First-principles data

With harmonic transition-state theory on rev-vdW-DF2, we obtain for the reaction Sc(CH3CH(CH2)CH3)Cp2* → Sc(CH3C(CH2)CH3)Cp2* + H* on Al/Sc-terminated Al3Sc(111) (remark: this method missed its lab check on barriers) a log10 kb (s⁻¹ per site, unit coverages) at 300 °C of 8.7.

Calculations on InGaZnO4 with an amorphous structure (over 5 cells of 105 atoms) with r²SCAN on r²SCAN+rVV10 geometries (remark: a learned potential made the glass) yield a theoretical median HOMO–LUMO gap at the Γ point, tail states included of 1.48 eV.

Calculations on SiPh(OMe)3 adsorbed on Si(100)-(2×1), with one H on each dimer atom (coverage 0.42 per nm², intact) with RPBE-D3//r²SCAN+rVV10 (remark: not checked against measurements) yield an adsorption energy, negative when adsorption is favourable of -0.51 eV.

Calculations on the reaction Mo(PhEt)2 → Mo(PhEt)* + PhEt* (Mo(PhEt)2 = bis(ethylbenzene)molybdenum) at a full inhibitor layer of acetic acid (bound by AcOH → C2H3O2* + ½ H2; 5.6 per nm²), less one molecule per cell, on clean TiN(100) (1.78 nm² cell) with optB88-vdW//r²SCAN+rVV10 (remark: not checked against measurements) yield a reaction energy from the separated reactants to the adsorbed products of -1.25 eV.

With one-shot HSE06 on r²SCAN+rVV10 orbitals and geometries, we obtain for a free-standing (110) slab of tetragonal (P42/nmc) Hf0.5Zr0.5O2 with 4 cation layers (indexed on a 3.6 × 3.6 × 5.2 Å cell, Hf and Zr in alternate planes, with 2 × (O replaced by 2 F) on each face per 26 Å² cell) (remark: not checked against measurements; the film left that phase as it relaxed, and what it became depends on the search; the bare film was held to its symmetry) a reaction energy ΔEr of the pristine film with HF, releasing H2O, per O replaced by 2 F (negative if favourable) of -2.978 eV.

With HSE06, we obtain for the aluminum–vacancy complex (Al_Si–v_C) in 4H-silicon carbide (4H polytype, charge 0, spin 1/2, on the hexagonal site of C and the quasi-cubic site of Si, about Cs symmetry, nucleus: Si with 4 C at 1.88 to 1.89 Å, 3.04 Å from the atom with the most spin, mean of 2 alike) a Voronoi atomic spin population ρ of 0.016 electrons, a s-orbital spin population in the atom's PAW sphere of 0.002 electrons, a p contribution to the site's PAW-sphere spin magnetisation of 0.004 electrons and an atomic d spin population ρd (PAW sphere) of 0.003 electrons.

With PBE0-D3(BJ)/SMD//B3LYP-D4 with 12 explicit outer waters, we obtain for the aqueous half-reaction [Mn(OH)4(H2O)2]⁻ + e⁻ ⇌ [Mn(OH)4]²⁻ + 2 H2O (remark: the method's mean absolute error on like measurements is 0.19 V) a standard reduction potential vs. SHE of -0.13 V.

Calculations on an O atom (in C4H13HfN2O; bonded to H and Hf) of the adsorbed product of the step O-Hf(NMe2)3* + H2O → O-Hf(NMe2)2(OH)* + HNMe2 (earlier: Hf(NMe2)4 binds at O-H and loses NMe2 as HNMe2) on hydroxyl-covered monoclinic HfO2(-111) with OH densities of 2.3 nm⁻² (terminal) and 2.3 nm⁻² (bridging) (coverage 0.76 per nm²) with PBEsol ΔSCF on r²SCAN+rVV10 geometries (remark: its lab check passed, but had no case like this; the product may have lower forms) yield an O 1s binding energy (referenced to the vacuum level of the adsorbate-free surface, calibrated to one measured line) of 536.73 eV and a XPS chemical shift of O 1s from the substrate component of 1.38 eV.

Calculations on the removal of one surface atom as GaF3(g) on GaN(0001), with NH2 on three in four of the top Ga atoms and NH3 on the rest, after replacing 5.7 NH2 per nm² by F (1.05 nm² cell) with HSE06//r²SCAN+rVV10 (remark: not checked against measurements; an upper bound; the polar slab has an unscreened field) yield a ΔE_rem (minimum over sites found, any ligands supplied by the surface) of 7.30 eV.

Calculations on the reaction [CHO2]* + HfCl4 → Cl* + [CHO2]HfCl3 at a full inhibitor layer of HCOOH (bound by HCOOH + OH* → CHO2* + H2O; 4.1 per nm²) on amorphous SiO2 with 4.1 OH per nm² (1.45 nm² cell) with optB88-vdW//r²SCAN+rVV10 (remark: not checked against measurements; one patch of a glass that a learned potential made; the slab has a lower form) yield a reaction energy from the separated reactants to the adsorbed products of -0.87 eV and a reaction energy from the separated reactants to the separated products of 0.22 eV.

With PBE0-D3(BJ)/SMD//B3LYP-D4, we obtain for aqueous Si–N cleavage of the Si(NH2)3-NH2 cluster model of SiN_x with water as the reactant and HF as the promoter (3 further explicit waters, etchant at 1 mol/L, associative path) (remark: this method missed its lab check; ωB97M-V's Si-N barriers are far below those from measured etch rates) a Δ‡G at 25 °C (greatest increase from the reactants or any preceding local minimum, counting those off the path) of 64.8 kJ mol⁻¹ and a log10 of the per-bond transition state theory rate in s⁻¹ at 25 °C in 1 M etchant of 1.4.

Calculations on the gas-phase reaction SiH3Et → SiH4 + C2H4 with r²SCAN-D4//PBE0-D3(BJ) (remark: not checked against measurements) yield an enthalpy of activation at 298 K (one step) of 311.8 kJ mol⁻¹.

Calculations on [FeF3(OH)]2- (solvent: water) (distorted tetrahedral, quintet) with ωB97M-V/SMD//B3LYP-D4 with no outer waters yield a lowest Fe–F Wiberg bond index of 0.24, a Fe–F Wiberg bond index (highest value) of 0.25 and a Fe-OH bond order (Wiberg) of 0.32.

Calculations on the reaction MoHCl4* → MoCl4* + H* on Mo(110) with harmonic transition-state theory on rev-vdW-DF2 (remark: this method missed its lab check on barriers; the saddle is mainly another motion than the bond's breaking) yield a log10(kf/s⁻¹) at 200 °C of 8.1, a log10(kf/s⁻¹) at 300 °C of 8.9, a log10(kf/s⁻¹) at 400 °C of 9.4 and a log10 kb (s⁻¹ per site, unit coverages) at 300 °C of -0.8.

With rev-vdW-DF2, we obtain for O2 on Ru(10-15) with 8.9 preadsorbed O atoms per nm² (1.35 nm² cell) (remark: this method missed its lab check on clean surfaces; the layer rearranges into a higher form than its reference, and a lower one may exist; the search may have missed a lower arrangement of the layer) a surface binding energy of the adsorbate, Eb (negative if bound) of -1.71 eV.

With GGA-PBEsol, we obtain for Ag in fcc Rh at the Σ = 11 symmetric tilt boundary, GB plane (113), rotation axis [1-10] (one solute atom per 0.84 nm²) (remark: only its sign in r2SCAN was checked against measurements) a free-surface minus interface segregation energy per solute atom (Rice-Wang, negative = embrittling), with the most stable site on either fracture surface of -1.08 eV.